Computed values

crystal; symmetry; system; method; remark; substitution energy E_sub [eV]
BaMn₂Sb₂; I4/mmm, #139; Sr substitutional on Ba, 1 out of 5; GGA-PBE; doubtful: it includes the strain energy of another functional's geometry; 0.34
γ-lithium nitridoborate; -; Si substitutional on N, 1 out of 8; GGA-PBE; doubtful: it includes the strain energy of another functional's geometry; 4.29
zinc-blende SiGe; F-43m; Mn substituting for Si, 1 in 16; r2SCAN meta-GGA; -; 1.59
InGaBAs₃; P3m1, #156; Sn substitutional on As (next to 3 B and 1 Ga), 1 out of 12; GGA-PBE; -; 0.00
CoNiSi₄; R3̄m, #166; Ge substitutional on Si (4-fold site), 1 out of 16; GGA-PBEsol; -; 0.63
iridium dioxide; P4₂/mnm, #136; N substitutional on O, 1 out of 16; GGA-PBE; doubtful: it includes the strain energy of another functional's geometry; 1.60
LaAu; Cmcm; Zr substituting for La, 1 in 12; r2SCAN meta-GGA; -; 1.23
HfSnS₄; P3̄m1, #164; Bi substitutional on Hf, 1 out of 4; DFT-LDA; doubtful: it includes the strain energy of another functional's geometry; 5.18